Ag₃Al₂CuNi₂ (No. 25) was studied in N12 (remark: doubtful: it includes the strain energy of another functional's geometry), where its energy of mixing from Cu3Ag3Al2 and Ni3Ag3Al2 in the Pmm2 structure equals -7.485 meV/atom.